Calculated properties

Calculations on Zn5Se2Te3 (R3m, rhombohedral) (biaxial ε∥ = +2%, (10-10) plane) with GGA-PBE yield an electron effective mass of 0.07 mₑ.